Calculated properties

Rh8Al5Ga3 (space group P1, triclinic), P1-ordered, unlike-pair fraction 50% / vdW-DF3-opt1 (remark: doubtful: it includes the strain energy of another functional's geometry) / E_rel (reference: P1 ordering, 58% unlike pairs) -0.501 meV/atom